Simulation summary

Q: What does r2SCAN give for Mg₄Rh₃ (I4/mmm)?
A: The width of hyperbolic range is 0.00 eV and the mean interband ε2 from 800 to 2500 nm is 21.

Task: estimate the r2SCAN result for CaNiCu2 (R3m).
Answer: width of hyperbolic range 0.00 eV and mean interband ε2 from 800 to 2500 nm 13

Task: estimate the r2SCAN result for Hf₂NbMn (P4/mmm).
Answer: width of hyperbolic range 0.00 eV and mean interband ε2 from 800 to 2500 nm 49

Q: What does r²SCAN+rVV10 give for Ba2Pd4GeBi3 (P-4m2)?
A: The width of hyperbolic range is 0.00 eV and the mean interband ε2 from 800 to 2500 nm is 30.

Task: estimate the r2SCAN result for Ba₂AgZn₂Al (Ibam).
Answer: width of hyperbolic range 0.00 eV and mean interband ε2 from 800 to 2500 nm 34

Q: What does r2SCAN give for Sr₂Zn₃Si (Fmmm)?
A: The width of hyperbolic range is 0.00 eV and the mean interband ε2 from 800 to 2500 nm is 38.

Task: estimate the r²SCAN+rVV10 result for La₂SnBi₄ (I4/mmm).
Answer: width of hyperbolic range 0.00 eV and mean interband ε2 from 800 to 2500 nm 35

Q: What does r2SCAN give for SrInSi (C2/m)?
A: The width of hyperbolic range is 0.00 eV and the mean interband ε2 from 800 to 2500 nm is 21.